{"formula": "amorphous 1:3:2 indium-gallium-zinc oxide", "case": "Ga atom (bonded to 4 O at 1.84 to 1.91 Å), defect-free, melt-quenched sample 8", "xc": "r²SCAN", "remark": "such values missed their lab check; a learned potential made the glass", "nuclear quadrupole coupling constant C_Q of ⁷¹Ga [MHz]": 18.3, "electric field gradient asymmetry parameter": 0.28}
{"formula": "the reaction CH3* → CH2* + H* on Mo(321) precovered with 7.2 CH3 per nm²", "case": "1.11 nm² cell", "xc": "optB88-vdW//rev-vdW-DF2", "remark": "the same calculation in rev-vdW-DF2 missed its lab check on clean surfaces' barriers; the search may have missed a lower arrangement of the layer", "Ea from the adsorbed reactant [eV]": 0.50, "activation barrier for the back reaction starting from separately adsorbed products [eV]": 0.99, "transition-state energy relative to that on the clean surface, both referenced to the gas phase [eV]": 0.21}
{"formula": "tetragonal Ta4N3", "sg": "No. 139", "case": "Nb(i) diffusion, ordered-vacancy NaCl-type structure", "xc": "r²SCAN", "remark": "not checked against measurements; the ideal crystal is unstable in this method", "migration barrier within the (001) plane [eV]": 2.07, "migration barrier in all three dimensions [eV]": 2.71, "dissolution energy of Nb at the rate-limiting saddle point (reference: bulk niobium) [eV]": 11.01}
{"formula": "initially bare α-MoO3(010), after adsorbing 10.8 HCl per nm²", "case": "1.29 nm² cell", "xc": "r2SCAN+rVV10", "remark": "a rebuilt layer, which a real surface needn't reach; the slab may be too thin", "mean net atomic charge (Bader) of added Cl with 1 Mo neighbours [e]": -0.44, "mean Cl-Mo bond length for added Cl bonded to 1 Mo [Å]": 2.280}
{"formula": "otherwise bare InN(10-10)", "case": "reaction H2(g) + CH3* → H* + CH4(g) (exchange with a surface group; the molecule's H atom bonds to the surface group's C atom, and the rest of the molecule stays on the surface) at a surface In atom, with an H-terminated N neighbour, 1.61 nm² supercell", "xc": "rev-vdW-DF2//r2SCAN+rVV10", "remark": "not checked against measurements", "adsorption energy before reaction, E(adsorbed) − E(separated) [eV]": -0.10, "net reaction energy including product desorption, from separated reactants to separated products [eV]": 0.10, "reaction energy excluding product desorption (separated reactants to adsorbed products) [eV]": -0.13, "product desorption energy [eV]": 0.24}
{"formula": "4H-SiC", "case": "Mg atom occupying a Si lattice site next to an interstitial O atom, 4H polytype, charge +1, spin 1/2, on the quasi-cubic site of Si, about C1 symmetry, nucleus: Si with 4 C at 1.86 to 1.88 Å, 1.86 Å from the atom with the most spin, the higher in isotropic coupling's size of 2 such", "xc": "DD-PBE0 on HSE06 geometries", "remark": "the isotropic part lacks core polarization", "²⁹Si isotropic hyperfine coupling constant [MHz]": 25.6, "²⁹Si anisotropic hyperfine parameter b (with A∥ = a + 2b) [MHz]": 0.56}
{"formula": "non-crystalline Ga-Zn oxide of metal composition Ga:Zn = 2:1", "case": "O atom (bonded to 2 Ga and 1 Zn; 2.99 Å from the defect) at interstitial H (charge -1; as H on metal; nearest metals Ga at 1.6 Å, Zn at 2.5 Å, Zn at 3.0 Å, Zn at 3.1 Å and Zn at 3.2 Å)", "xc": "r²SCAN", "remark": "not checked against measurements; a learned potential made the glass; usually not the lowest form at this charge; without the cell's charged background, about 0.2 eV higher per unit of positive charge; with the core hole its sign may differ", "O 1s binding energy shift in the initial-state approximation, relative to the O mean in the pristine film [eV]": 0.38, "initial-state O 1s core-level shift (CLS) from the same atom's binding energy in the pristine structure [eV]": 0.26}
{"formula": "HfO2(001) (monoclinic, hydroxylated, 7.6 bridging OH/nm²)", "case": "band of the O-H stretch of hydrogen-bonded OH bonded to two Hf (the lower in wavenumber of 2 such; one mode per cell) at the reacting site after the step O-H* + O-HfCl3* → (O)2HfCl2* + HCl (earlier: HfCl4 binds at O-H and loses Cl as HCl; one surface proton had also moved), 1.1 nm² per periodic cell", "xc": "PBEsol", "remark": "the product may have lower forms", "mean bond distance of the stretching bonds [Å]": 1.034}
{"formula": "crystalline GaAlAs2 (P-4m2) with 3.4×10²⁰ cm⁻³ of Si impurities at 3.12% Al-site occupancy", "case": "ordered alloy, neutral dopants in a periodic supercell, undoped r2SCAN lattice parameters, without SOC", "xc": "LAK on r2SCAN geometries", "remark": "not checked against measurements", "free-electron density normalized to the dopant density (n/N_dop)": 1}
{"formula": "non-crystalline Ga-Zn oxide of metal composition Ga:Zn = 1:5", "case": "O atom (bonded to 1 Ga and 2 Zn; 2.79 Å from the defect) at interstitial H (charge -1; as a hydroxyl; nearest metals Ga at 2.4 Å, Zn at 2.4 Å, Zn at 2.8 Å, Zn at 3.0 Å and Zn at 3.1 Å)", "xc": "r²SCAN", "remark": "not checked against measurements; a learned potential made the glass; metals trap two of the electrons, and in HSE06 such forms are almost never as stable as charge +1; includes a lasting rearrangement of the glass; without the cell's charged background, about 0.2 eV higher per unit of positive charge; with the core hole its sign may differ", "O 1s binding energy shift in the initial-state approximation, relative to the O mean in the pristine film [eV]": -0.24, "initial-state O 1s core-level shift (CLS) from the same atom's binding energy in the pristine structure [eV]": 0.01}
{"formula": "the reaction Mo(N(CH3)2)4* + H* → Mo(N(CH3)2)3* + HN(CH3)2* on Si-terminated hexagonal MoSi2(10-11)", "xc": "r2SCAN+rVV10//rev-vdW-DF2", "remark": "the same calculation in rev-vdW-DF2 missed its lab check; only an estimate, as no saddle converged; further bonds break past the saddle", "ΔE‡ from the separately adsorbed reactants [eV]": 1.28}
{"formula": "α-cristobalite SiO2(101) with a single-silanol density of 4.9 nm⁻²", "case": "band of the bend of OH bonded to Si (one mode per cell) at the reacting site after the step La-O-H* + Hf(NMe2)4 → La-O-Hf(NMe2)3* + HNMe2 (earlier: LaCp3 binds at O-H and loses Cp as CpH, then H2O replaces the grafted group's Cp with OH, releasing CpH (twice)), 1.6 nm² per periodic cell", "xc": "r2SCAN+rVV10", "remark": "not checked against measurements; other bonds also changed, which the equation doesn't show; the product may have lower forms", "integrated IR absorption intensity per cell, polarised along the surface normal [km/mol]": 0.2}